Computed values

Sr on Ge's site in cristobalite-like GeSe2 (I-42d) was studied in r²SCAN+rVV10, where its minimum Sr–Se interatomic distance in charge state +2 equals 2.91 Å, its off-centre displacement of the Sr atom at charge +2 equals 2.10 Å, its minimum Sr–Se interatomic distance in charge state +1 equals 2.87 Å, its off-centre displacement of the Sr atom at charge +1 equals 2.65 Å, its minimum Sr–Se interatomic distance in charge state 0 equals 2.85 Å and its off-centre displacement of the Sr atom at charge 0 equals 2.56 Å.